Calculations on wurtzite-structure GaN with 25% of its cation sites occupied by Sc ((0001) film, -1% epitaxial strain, one Ga₃₆Sc₁₂N₄₈ SQS supercell) with DFT (r2SCAN) (remark: the same calculation in HSE06 missed its lab check) yield a theoretical electronic band gap (counting any defect levels) of 3.0 eV. Calculations on a free-standing 0.62 nm thick (111) film of NiSi2 (Fm-3m) (6 atomic layers, both faces Si-terminated and cut 0.78 Å above the next Ni layer, with 8 H atoms/nm² adsorbed in an ordered layer on the top face) with PBEsol on rescaled r2SCAN geometries (remark: this method missed its lab check on elements' work functions) yield a (Φ_top + Φ_bottom)/2 of 4.94 eV. Calculations on Mg on Al's site at the antiphase boundary on (110) in IrAl (Pm-3m) (with a shift of 1/2[1-11], after sliding sideways from the ideal structure) with DFT (r2SCAN) yield a QTAIM charge of Mg in the site adjacent to the fault plane of 1.62 e, a nearest-neighbor distance of Mg on the site nearest the fault plane of 2.628 Å, a net atomic charge of Mg from Bader analysis, far from the fault of 1.64 e, a shortest bond length of Mg in the bulk-like region away from the fault of 2.632 Å and a relaxation volume at a bulk-like site far from the fault plane of 1.0 Å³. With optB88-vdW//rev-vdW-DF2, we obtain for cleavage of Rh(CH₂CHCH₂)₂(CH₂CCH₂)* into Rh(CH₂CHCH₂)₂* and CH₂CCH₂* on MnP-type RhSi(011) terminated by Si (axis convention b < a < c) (remark: the same calculation in rev-vdW-DF2 missed its lab check) an activation energy from the adsorbed reactant of 0.76 eV. With ωB97M-V/SMD//B3LYP-D4, we obtain for transition state 2 of the aqueous-phase AlF₂(H₂O)-OAl(OH)₂(H₂O) + H₃PO₄ reaction (Al–O scission, cluster model of Al₂O₃) (3 further explicit waters, etchant at 1 mol/L, a path on which the metal first binds the new group; at this point: Al-O breaks) an Al(central)–O(leaving) Wiberg index of 0.14, a charge of the central Al in Knizia's intrinsic atomic orbital scheme of 1.62 e and a leaving O atom charge (IAO) of -0.91 e. Calculations on CH₃CHCH₃* dissociation to CH₃CCH₃* + H* on the NiSi(111) surface exposing both Ni and Si with RPBE//rev-vdW-DF2 (remark: the barrier may be too low, as DFT didn't follow the whole path) yield an activation energy from the adsorbed reactant of 1.53 eV. Calculations on amorphous Na₂Si₂O₅ with one added Ag atom (mean over the most stable site of each cell) with r2SCAN+rVV10 on r2SCAN geometries (remark: not checked against measurements; a learned potential made the glass) yield a (+/0) defect level above the top of the valence band of 3.09 eV and a (0/−) defect level above the top of the valence band of 3.32 eV. With LAK on r2SCAN geometries, we obtain for an In atom (with a share of the trapped electrons; neighbours O at 2.19, 2.45 and 2.45 Å; nearest metal Ga at 2.81 Å; 2.55 Å from the defect) at an O vacancy holding one H (charge -1; as H on metal; the missing O was bonded to 1 Ga and 2 Zn; nearest metals Ga at 1.8 Å, Zn at 2.1 Å, In at 2.5 Å, Zn at 3.0 Å and Zn at 3.4 Å) in amorphous InGaZnO4 (remark: such values missed their lab check, which had only other elements; a learned potential made the glass; metals trap two of the electrons, and in HSE06 such forms are almost never as stable as charge +1; includes a lasting rearrangement of the glass) a ¹¹⁵In nuclear quadrupole coupling constant (C_Q) of -391 MHz and a ηQ of 0.20. With r2SCAN with semicore states, we obtain for an O atom (bonded to 3 In at 2.07 to 2.13 Å) in a-In–Ga–Zn–O with cation ratio In:Ga:Zn = 1:1:2 (melt-quench model no. 2, without defects) (remark: such values missed their lab check; a learned potential made the glass) a ¹⁷O NMR quadrupolar coupling parameter C_Q of 2.70 MHz. Calculations on an O vacancy in amorphous In-Ga-Zn oxide (In:Ga:Zn = 1:4:1) (Fermi level at the conduction band minimum, against ½O2) with DD-PBE0 (remark: a learned potential made the glass; not checked against measurements) yield a SD over samples of E_f,min + Em,LR, q = +2 of 0.32 eV. Calculations on one He atom in Si₂N₂O (amorphous) (at one cell's bottleneck, in a ring of 5 Si, 4 N and 1 O atoms, centred 2.1 Å from the nearest atom of the undisturbed glass, closest contact He to N 2.23 Å, at the transition state) with r2SCAN+rVV10 (remark: a learned potential made the glass) yield a highest harmonic eigenfrequency of the guest with the glass immobilised of 670 1/cm and a harmonic vibrational frequency of the guest's 2nd highest mode with the glass atoms frozen of 470 1/cm. Calculations on a Zn atom (bonded to 4 O; 3.20 Å from the defect) at an O vacancy holding one H (charge +1; as H on metal; the missing O was bonded to 2 In and 1 Zn; nearest metals In at 2.1 Å, In at 2.1 Å, Zn at 2.2 Å, In at 3.2 Å and Zn at 3.2 Å) in a-In–Ga–Zn–O with cation ratio In:Ga:Zn = 5:1:3 with DFT (r2SCAN) (remark: such values missed their lab check; a learned potential made the glass) yield a QCC C_Q for Zn-67 of -16.3 MHz and a ηQ of 0.70.